Simulation summary

Ag2CdFeF7 (space group Imma) / r2SCAN / largest spin moment on one atom 4.270 μB
Na4GdSn6 (space group P6_3/mmc, hexagonal) / PBE+U / largest spin moment on one atom 7.040 μB
Hf2ZrTiO8 (space group Pm, monoclinic), (001) biaxial strain, ε = -2.4% / PBEsol / hole mass (harmonic mean over directions) 1.613 m_e / energy relative to the unstrained cell 11.27 meV/atom / mean in-plane stress, positive in tension -6.963 GPa
C14 Laves phase NbFe2 (space group P6_3/mmc, hexagonal), (0001) biaxial strain, ε = +2% / PBE / theoretical band gap 0.0 eV
InAl2N3 (space group P-3m1, trigonal) / PBE+D2 / volume 12 Å³ per atom
HfGeSn3S5Se5 (space group P3m1, trigonal) / PBE+D3(BJ) / energy of formation -0.6 eV per atom
VGe2Sb (space group P3m1, trigonal) / r2SCAN+rVV10 / density of states within about 0.4 eV of the Fermi level 0.584 states/eV per atom
W3MoSe8 (space group P-6m2, hexagonal), at p = 8 GPa / HSE06@PBE / theoretical band gap 0.8 eV
HfVSSe3 (space group P3m1, trigonal), [1-100] axis strained uniaxially by +1% / vdW-DF2 / net moment 0.2 μB per atom
ErTaP2Cl2 (space group R-3m, rhombohedral), at p = 6 GPa / PET-OMat-S (machine-learned potential) / volume 19 Å³ per atom
Pb5CdTe6 (space group C2/m, monoclinic) / WC (remark: doubtful: the gap is so narrow that the bands may be inverted) / hole mass (harmonic mean over directions) 0.191 m_e
MnPd2Sb (space group Fm-3m, cubic), at the lattice parameters of MnNi2Sb / PBE / density of states within about 0.2 eV of the Fermi level 0.440 states/eV per atom / mean Fermi velocity 5.704 10⁵ m/s / spin polarisation near the Fermi level -10.35 % / largest spin moment on one atom 3.504 μB